## tantalum niobium platinum silicide (TaNb3Pt2Si4) (space group Cm, No. 8)
r²SCAN results
mean bond length between the Pt site and its 4 nearest neighbours: 2.382 Å